Formula	System	Functional	Remark	Activation energy offset from niobium self-diffusion by vacancy hopping (migration energy difference minus vacancy binding energy) [eV]
Nb-site Mg in amorphous Ni<sub>60</sub>Nb<sub>40</sub>	average over sites	r2SCAN	this method missed its lab check; a learned potential made the glass; only 2 sites gave a value; sites were chosen for an easy hop of the host's atom	-0.48